Q: What does HSE06@PBE give for Ca3NCl3 (Pm-3m) (at 2 GPa)?
A: The calculated direct band gap is 2.722 eV.

Q: What does B3LYP give for ordered InTe0.5Se0.5 (R3m)?
A: The calculated direct band gap is 0.889 eV.

Q: What does HSE06@PBE give for 1:2 ordered perovskite Ba3MgNb2O9 (at 2.5 GPa)?
A: The calculated direct band gap is 4.936 eV.

Task: estimate the PBE+U result for CsKNiF6 (F-43m).
Answer: calculated direct band gap 2.630 eV